compound & symmetry & system & functional & remark & result \\
\hline
gallium nitride & - & Cr interstitial defect, most stable configuration on the diffusion path & HSE & not checked against measurements & relaxation volume (charge +3, Fermi level at the valence band top) 12.0 Å³; relaxation volume (charge +3, Fermi level at the conduction band bottom) 30.3 Å³ \\
amorphous In-Ga-Zn-O (In:Ga:Zn = 3:1:1) & - & O atom (bonded to 3 In; 3.77 Å from the defect) at interstitial H (charge +1; as a hydroxyl; nearest metals In at 2.5 Å, In at 2.8 Å, In at 2.9 Å, In at 3.1 Å and In at 3.1 Å) & r²SCAN & not checked against measurements; a learned potential made the glass; without the cell's charged background, about 0.2 eV higher per unit of positive charge; with the core hole its sign may differ & initial-state O 1s binding-energy shift (relative to its element's mean in the defect-free film) -0.42 eV; initial-state O 1s binding-energy shift (relative to the same atom without the defect) 0.25 eV \\
PH3 adsorbed on Ru(0001) precovered with 1 ML H in fcc hollows & - & associative (non-dissociative) adsorption at 0.99 nm⁻² & r2SCAN+rVV10 & - & net Bader charge on the adsorbate 0.29 e; work function change on adsorption -0.85 eV \\
bare tungsten(110) & - & bis(cyclopentadienyl)cobalt adsorbed, 1.13 nm² supercell & transition-state theory on rev-vdW-DF2//r2SCAN+rVV10 & this method missed its lab check on desorption; the adsorbed molecule has a nearly broken bond & Arrhenius activation energy of molecular desorption (250 °C) 3.88 eV; log10 of the rate constant of molecular desorption in s⁻¹ (150 °C) -26.8; log10 of the rate constant of molecular desorption in s⁻¹ (250 °C) -17.9; log10 of the rate constant of molecular desorption in s⁻¹ (350 °C) -11.9; log10 of the rate constant of molecular desorption in s⁻¹ (450 °C) -7.6 \\
amorphous SiO2 surface with an OH density of 4.1 nm⁻² & - & reaction O-H* + Ru(EtCp)(dmpd) → O-Ru(EtCp)* + Hdmpd (Ru(EtCp)(dmpd) = (2,4-dimethylpentadienyl)(ethylcyclopentadienyl)ruthenium) at a full inhibitor layer of acetic acid (bound by AcOH + OH* → C2H3O2* + H2O; 3.4 per nm²), 10 Pa gas pressure, 1.45 nm² cell & transition-state theory on r2SCAN+rVV10 & not checked against measurements; crowded by its periodic images; from a constrained structure, not a true saddle; one patch of a glass that a learned potential made; the slab has a lower form; with estimated vibrations & Arrhenius activation energy of the reaction from the adsorbed state (250 °C) 1.66 eV; log10 of the prefactor of the reaction from the adsorbed state in s⁻¹ (250 °C) 13.4; log10 of the rate constant of the reaction from the adsorbed state in s⁻¹ (250 °C) -2.7 \\
freestanding (110)-oriented ZrO2 thin film 8 cation layers thick, cut from the ferroelectric orthorhombic Pca2_1 phase & - & polar c axis, coverage of 3 HF per 37 Å² on each face & r2SCAN+rVV10 & the same calculation in HSE06 missed its lab check; sensitive to the arrangement of H; the k-mesh can miss a band edge & ionisation energy (from the bulk band edge, mean of both faces) 7.87 eV \\
gaseous GaCl2(OCH2CF3)⁻ & - & doublet, anion of: dichloro(2,2,2-trifluoroethoxo)gallium & ωB97X-D3(BJ) & - & zero-point energy 1.338 eV \\
interstitial O at an asymmetric Σ75 (3 -4 0)/(2 -11 10) GB in fcc Ir, 52.2° & - & position 3 in the MLIP stability order of 132 sites (most stable = 1), coverage of 0.9 solute atoms per nm² & GGA-PBEsol & not checked against measurements & segregation energy from its most stable site in bulk Ir (negative if bound) -1.82 eV \\
amorphous In-Ga oxide (In:Ga = 1:1) & - & O atom (bonded to 4 In; 2.76 Å from the defect) at an O vacancy (charge +2; the missing O was bonded to 3 In; nearest metals In at 1.9 Å, In at 2.3 Å, In at 2.4 Å, In at 3.1 Å and Ga at 3.2 Å) & HSE06 on r2SCAN geometries & such values missed their lab check; a learned potential made the glass & quadrupole coupling C_Q of ¹⁷O 1.82 MHz \\
reaction Al(CH3CH(CH2)CH3)3* → Al(CH3CH(CH2)CH3)2* + CH3CH(CH2)CH3* on Al/Ni-terminated NiAl(110) precovered with 3.0 (Cp) per nm² & - & surface cell area 1.64 nm² & r2SCAN+rVV10//rev-vdW-DF2 & the same calculation in rev-vdW-DF2 missed its lab check on clean surfaces' barriers; the barrier may be too high, as the path starts above the reactants' lowest state; the saddle has no imaginary mode on a rigid slab; it binds differently on the clean surface & energy of the transition state less that on the clean surface, both relative to the gas 2.01 eV \\
erbium-doped wurtzite AlN (41.7% of cation sites) & - & fully relaxed, single Al28Er20N48 SQS, single domain & r2SCAN+rVV10 & this method missed its lab check & piezoelectric constant d33 23.8 pm/V; piezoelectric constant d31 -10.1 pm/V; piezoelectric constant d15 -4.7 pm/V; piezoelectric constant d33,f of a clamped film (along c) 11.14 pm/V \\
amorphous In-Ga-Zn-O (In:Ga:Zn = 1:3:6) & - & Zn atom (bonded to 4 O; 2.85 Å from the defect) at interstitial H (charge +1; as a hydroxyl; nearest metals Zn at 2.4 Å, Ga at 2.5 Å, Zn at 2.6 Å, Zn at 2.8 Å and Zn at 2.9 Å) & HSE06 on r2SCAN geometries & such values missed their lab check; a learned potential made the glass & quadrupole coupling C_Q of ⁶⁷Zn 30.1 MHz \\
the gas-phase reaction GeCl3(iPr-amd) → GeCl3 + iPr-amd & - & iPr-amd: N,N'-diisopropylacetamidinato & CCSD(T)//PBE0-D3(BJ) & not checked against measurements & bond dissociation enthalpy at 298 K 332.2 kJ/mol \\
Si/Ti-terminated C54-TiSi2(131) with one Si atom 4.6 Å below the surface replaced by O & - & lattice constants ordered a < b < c, oxygen displaced from the site upon relaxation & rev-vdW-DF2 & - & height of O above the clean surface's top atoms -5.46 Å; displacement of O from the lattice site 1.25 Å; distance from O to the nearest Si 1.78 Å; distance from O to the nearest Ti 1.90 Å; Bader charge of O -1.41 e; largest displacement of a host atom 0.17 Å \\
alpha-Al2O3 & R-3c & Ir on Al's site, in its lowest form at each charge & DD-r2SCAN & the supercell may bias an open shell's anisotropy; not checked against measurements & slope of the formation energy with tensile biaxial strain in the (001) plane (charge +1, Fermi level at the valence band top) -97 meV/%; slope of the formation energy with tensile strain under uniaxial stress along [100] (charge +1, Fermi level at the valence band top) -34 meV/% \\
InGaZnO4 (amorphous) & - & In atom (neighbours O at 2.09, 2.09, 2.21 and 2.27 Å; nearest metal In at 3.10 Å; 1.9 Å from the defect) with the most spin in its sphere at an O vacancy (charge +1; the missing O was bonded to 2 In and 1 Zn; nearest metals In at 1.9 Å, In at 2.2 Å, Zn at 2.5 Å, Ga at 3.4 Å and Ga at 3.6 Å) & r²SCAN & a learned potential made the glass; this form is never the stable one in HSE06 & net s spin on the atom (in its PAW sphere) 0.116 electrons; net p spin on the atom (in its PAW sphere) 0.072 electrons; net d spin on the atom (in its PAW sphere) 0.002 electrons \\
substitutional S at a lattice site 0.7 Å below the stepped Mo(321) surface & - & - & BEEF-vdW on rescaled rev-vdW-DF2 geometries & the same calculation in rev-vdW-DF2 missed its lab check on pure metals & substitution energy (S taken from gaseous H2S minus H2, Mo returned to solid Mo) -1.32 eV; segregation energy (from the like site 4.0 Å deep, negative if this site is favored) -2.80 eV \\
Nb single atom on pristine GaSe monolayer, free-standing & - & - & RPBE on r2SCAN+rVV10 geometries & not checked against measurements; the top is a crossing of two electronic states; a trap on the path costs more to leave; the highest hop lies on one face, not in the crossing & barrier to pass through the sheet from where it lands 0.06 eV \\
reaction Ru(Me-amd)(CO)2* → Ru(Me-amd)(CO)* + CO* on Al-terminated RuAl(100) & - & Me-amd: N,N'-dimethylacetamidinate & harmonic transition-state theory on r2SCAN+rVV10//rev-vdW-DF2 & the same calculation in rev-vdW-DF2 missed its lab check on barriers; the saddle has no imaginary mode on a rigid slab; the barrier may be too low, as DFT didn't follow the whole path & log10 of the forward rate constant in s⁻¹ (200 °C) -5.6; log10 of the forward rate constant in s⁻¹ (300 °C) -2.3; log10 of the forward rate constant in s⁻¹ (400 °C) 0.0; log10 of the backward rate constant in s⁻¹ (300 °C, per site at unit coverages) 4.9 \\
tetragonal ZrO2 (P42/nmc) whose cation sites are 12.5% Y and 6.25% Ce and whose O sites are 3.12% vacant for charge compensation & - & 0 GPa, Zr26Y4Ce2O62 quasirandom supercell, single configuration & r2SCAN+rVV10 & this method missed its lab check; the tetragonal cell is distorted, and is tetragonal only on average & mean static permittivity (at fixed strain) 32.6; lowest principal static permittivity (at fixed strain) 25.6; middle principal static permittivity (at fixed strain) 32.9; highest principal static permittivity (at fixed strain) 39.4 \\
gaseous ZnH(NHtBu) & - & name: (tert-butylamido)hydridozinc & r2SCAN-D4//ωB97X-D3(BJ) & not checked against measurements & vertical ionization energy 7.85 eV; adiabatic ionization energy 7.67 eV \\
regular silicon-silicon bond with extra oxygen close to the interface between SiO2 and Si(001) (model 3) & - & located in Si, interface 1 at a distance of 1.6 Å & TASK & one site in one model; one charge is only metastable; the defect moves or rebonds away from this site; the same calculation in HSE06 missed its lab check & transition level above valence band of Si (+2/0) -0.89 eV \\
amorphous Ga2O3 & - & - & HSE & a learned potential made the glass & share of the lowest empty state on Ga 46 %; share of the lowest empty state on O 54 % \\
HN(CH3)2 adsorbed on Si-terminated tetragonal WSi2(112) & - & - & rev-vdW-DF2 & this method missed its lab check & adsorption energy (negative if bound) -1.44 eV; formation energy (against CH4(g), NH3(g) and H2(g)) 0.45 eV \\
trigonal Pd2In3 & #164 & - & r2SCAN + spin-orbit coupling & not checked against measurements & electron-phonon coupling constant λ 0.247; transport electron-phonon coupling constant λ_tr (along a) 0.260; transport electron-phonon coupling constant λ_tr (along c) 0.245; logarithmic average phonon energy ω_log 11.3 meV \\
fluorinated anatase TiO2(101), with 10.3 F per nm² & - & reaction Ti(hfac)2* + F* + Hhfac(g) → Ti(hfac)3* + HF(g) at a top Ti atom (originally bonded to 4 O and 2 F), 1.16 nm² cell & ωB97M-V//r2SCAN+rVV10 & not checked against measurements; a state may be metastable; crowded by its periodic images; the last uptake includes an O atom's return to its site & reaction energy of the ligand's uptake 0.28 eV \\
freestanding (100)-oriented HfO2 thin film 6 cation layers thick, cut from the ferroelectric orthorhombic Pca2_1 phase & - & polar c axis, coverage of 2 H2O per 25 Å² on each face & PBEsol on r2SCAN+rVV10 geometries & the same calculation in r2SCAN+rVV10 missed its lab check & surface energy (mean of both faces, relative to the crystal and free H2O at 0 K) -0.2 J/m²; energy change from the bare film (per H2O taken up, negative if favorable) -1.426 eV \\
cobalt-doped HfO2 in the polar Pca2_1 phase, Co on 3.12% of cation sites with compensating V_O on 1.56% of O sites & - & at zero stress, single quasirandom Hf31CoO63 supercell without domain walls, tensor axes: 1 long axis, 3 along P (P = 0 in fluorite) & r²SCAN & not checked against measurements & piezoelectric constant d33 -1.3 pm/V; piezoelectric constant d31 -3.6 pm/V; piezoelectric constant d32 -2.0 pm/V; piezoelectric constant d15 -3.5 pm/V; piezoelectric constant d24 6.5 pm/V; piezoelectric constant d33,f of a clamped film (along c) -2.96 pm/V \\
bare Pt(111) & - & MoCl5 adsorbed on a full inhibitor layer of trimethoxy(propyl)silane (bound by Si(nPr)(OMe)3 → SiC6H15O3* + ½ H2; 1.8 per nm²), less one molecule per cell,, 1.67 nm² cell, gas at 10 Pa & transition-state theory on rev-vdW-DF2//r2SCAN+rVV10 & not checked against measurements; its electronic state is in doubt; with estimated vibrations & log10 of the equilibrium fractional coverage by the intact molecule, ignoring reactions (400 °C) 0.0 \\
hydrolytic cleavage in water, aided by HF, of the silicon–fluorine bond of fluorinated SiO2 modeled as a Si(OSiH3)(OH)2–F cluster & - & explicit solvation by 3 further H2O, 1 mol dm⁻³ etchant, by an associative mechanism & ωB97M-V/C-PCM//B3LYP-D4 & this method missed its lab check; the change with temperature is unreliable & log10 of the Eyring rate per bond in s⁻¹ (80 °C, 1 mol/L of etchant) -1.8 \\
zinc-blende AlAs & F-43m & H on As's site, neutral, H relaxed off the site, like an interstitial beside a vacancy, 1e20 defects/cm³ & HSE06 (partly with r2SCAN force constants) + T-matrix and Boltzmann transport & the same calculation in r2SCAN missed its lab check & mean phonon-defect scattering rate from the force-constant change alone (0.5 THz) 0.069 ns⁻¹; mean phonon-defect scattering rate from the force-constant change alone (1 THz) 1.7 ns⁻¹; mean phonon-defect scattering rate from the force-constant change alone (1.5 THz) 34 ns⁻¹; mean phonon-defect scattering rate from the force-constant change alone (2 THz) 160 ns⁻¹; mean phonon-defect scattering rate from the force-constant change alone (3 THz) 74 ns⁻¹; mean phonon-defect scattering rate from the force-constant change alone (4 THz) 89 ns⁻¹ \\
4H-SiC & P63mc & Be on Si's site next to interstitial H, on the quasi-cubic site of Si, net spin 1 μB at charge 0 and 0 μB at charge -1, in a metastable form at charge -1 & DD-r2SCAN & - & mass-weighted displacement ΔQ between the charge states (0/-1) 0.88 amu^½ Å; largest displacement of an atom between the charge states (0/-1) 0.17 Å \\